First-principles data

formula  theory  CBM of Al0.4375Ga0.5625As0.125P0.875 relative to GaP [eV]  VBM of GaP relative to Al0.4375Ga0.5625As0.125P0.875 [eV]  calculated Eg(GaP) [eV]  calculated Eg(Al0.4375Ga0.5625As0.125P0.875) [eV]
GaP/Al0.4375Ga0.5625As0.125P0.875 heterojunction, coherently strained to (001)-oriented GaP  HSE06 + spin-orbit coupling  -0.269  0.143  2.22  2.09